Computed values

- cubic RhAl in Pm3̄m, vacancy-assisted Mn migration, substituting for Al, as a complex with a vacant Al site: PBEsol on r²SCAN geometries (remark: not checked against measurements; activation energies built on it missed their lab check) migration barrier (in all three dimensions) 2.70 eV, top of the highest hop in which the guest moves (above the lowest guest-vacancy pair) 2.70 eV
- diffusion of the pair of substitutional Cl and a vacancy on Si sites along the coherent interface of C54 TiSi2(001) with O-terminated α-quartz SiO2(0001), matched at 1:1 surface cells, rotated by 0.1°, SiO2 strained by -2.9% and -3.4%, with a the shortest axis and c the longest: RPBE (remark: the same calculation in r2SCAN missed its lab check; an idealized interface) migration barrier (along [110]) 2.52 eV, migration barrier (in the plane, perpendicular to [110]) 2.52 eV, migration barrier in the easiest direction minus the bulk's 1.40 eV, migration barrier in the easiest direction minus the bulk's, plus the segregation energy -2.22 eV
- cubic Y₂O₃ in Ia3̄, Pt diffusing interstitially, path: the lowest for long-range travel, charge +2: r2SCAN (remark: not checked against measurements) migration barrier 1.44 eV
- diffusion of the interstitial C along the coincidence interface of C54 TiSi2(001) with Ru(0001), matched at 1:3 surface cells, rotated by 29.9°, Ru strained by 2% and 1.4%, with a the shortest axis and c the longest: r2SCAN (remark: this method missed its lab check; an idealized interface) migration barrier (along [110]) 1.26 eV, migration barrier (in the plane, perpendicular to [110]) 1.50 eV, migration barrier in the easiest direction minus the bulk's 0.28 eV, migration barrier in the easiest direction minus the bulk's, plus the segregation energy -0.44 eV
- Ni2Al3 in P-3m1, Zr migration by the vacancy mechanism, on Ni's site, paired with a vacancy of Ni: PBEsol on r²SCAN geometries (remark: not checked against measurements; a lower resting form in this method isn't counted; an upper bound; activation energies built on it missed their lab check) migration barrier (within the (001) plane) 2.24 eV, upper bound on the migration barrier (in all three dimensions) 2.43 eV, top of the highest hop in which the guest moves (above the lowest guest-vacancy pair) 1.26 eV
- Re in P63/mmc, Zr migration by the vacancy mechanism, on Re's site, paired with a vacancy of Re: PBEsol on r²SCAN geometries (remark: not checked against measurements) migration barrier (within the (001) plane) 1.84 eV, upper bound on the migration barrier (in all three dimensions) 1.92 eV, top of the highest hop in which the guest moves (above the lowest guest-vacancy pair) 1.84 eV, solute-vacancy binding energy (positive if they attract) 0.71 eV
- cubic ZrC in Fm3̄m, vacancy-assisted Rh migration, substituting for Zr, as a complex with a vacant Zr site: optB86b-vdW on r²SCAN geometries (remark: not checked against measurements; a lower path may be missing; activation energies built on it missed their lab check) migration barrier (in all three dimensions) 5.64 eV, top of the highest hop in which the guest moves (above the lowest guest-vacancy pair) 5.10 eV
- diffusion of the interstitial B along the coincidence interface of tetragonal MoSi2(110) with Si-terminated 3C-SiC(111), surface cell ratio 4:9, misorientation 0.1°, ε1 = -2% and ε2 = -2.3% in SiC: PBEsol (remark: the same calculation in r2SCAN missed its lab check; an idealized interface) migration barrier (along [-111]) 1.75 eV, migration barrier (in the plane, perpendicular to [-111]) 2.04 eV, migration barrier in the easiest direction minus the bulk's -0.19 eV, migration barrier in the easiest direction minus the bulk's, plus the segregation energy -1.58 eV
- substitutional Pt–V_Ni pair diffusion along the Σ3 (111)[11̄0] symmetric tilt grain boundary in CsCl-type NiAl: PBEsol (remark: not checked against measurements; a lower path may exist) migration barrier (along [1-10]) 2.58 eV, migration barrier (along [11-2]) 2.58 eV, migration barrier in the easiest direction minus the bulk's -0.32 eV, migration barrier in the easiest direction minus the bulk's, plus the segregation energy -0.78 eV
- NbSi2 in P6222, Ru migration by the interstitial mechanism: r2SCAN (remark: not checked against measurements) migration barrier (along [001]) 1.71 eV, migration barrier (in all three dimensions) 1.89 eV, solution energy at the highest saddle (against bulk Ru) 4.14 eV
- hexagonal WC in P6̄m2, vacancy-assisted Y migration, substituting for W, as a complex with a vacant W site: PBEsol on r²SCAN geometries (remark: not checked against measurements; activation energies built on it missed their lab check) migration barrier (within the (001) plane) 4.49 eV, upper bound on the migration barrier (in all three dimensions) 4.58 eV, top of the highest hop in which the guest moves (above the lowest guest-vacancy pair) 1.42 eV
- Ti5Si3 in P63/mcm, Cr migration by the interstitial mechanism: PBEsol on r²SCAN geometries (remark: not checked against measurements; too small to resolve in some methods) migration barrier (along [001]) 0.12 eV, migration barrier (in all three dimensions) 2.17 eV
- cubic OsAl in Pm3̄m, vacancy-assisted In migration, substituting for Al, as a complex with a vacant Al site: optB86b-vdW on r²SCAN geometries (remark: not checked against measurements; an upper bound; activation energies built on it missed their lab check) migration barrier (in all three dimensions) 3.94 eV, top of the highest hop in which the guest moves (above the lowest guest-vacancy pair) 3.47 eV
- orthorhombic TiSi in Pnma, vacancy-assisted Cu migration, replacing titanium, paired with a titanium vacancy, with b < c < a: RPBE on r²SCAN geometries (remark: not checked against measurements; activation energies built on it missed their lab check) migration barrier (along [010]) 2.93 eV, upper bound on the migration barrier (in all three dimensions) 3.38 eV, top of the highest hop in which the guest moves (above the lowest guest-vacancy pair) 1.06 eV
- Mo vacancy on Si-terminated C11b MoSi₂(101), bulk-terminated, minimum-surface-energy termination: RPBE (remark: the same calculation in r2SCAN missed its lab check on pure metals' adatoms; its lowest form is Si vacancy plus Si on Mo's site; a lower path may exist; may depend on the cell's size; may not be converged with the cell's size; uses lower magnetic states in which it wasn't relaxed; this ideal face wouldn't be stable in equilibrium) migration barrier (along [010]) 2.40 eV, activation energy of diffusion, formation plus migration (along [010], stoichiometric crystal at 300 °C) 3.00 eV, migration barrier counted from the lowest metastable state on its path (along [010]) 2.36 eV, saddle-point energy relative to the unreconstructed defect (along [010]) 2.06 eV, migration barrier (across [010]) 3.65 eV, activation energy of diffusion, formation plus migration (across [010], stoichiometric crystal at 300 °C) 4.25 eV
- diffusion of the pair of substitutional C and a vacancy on Si sites in bulk fluorite CoSi2: PBEsol (remark: not checked against measurements) migration barrier 1.37 eV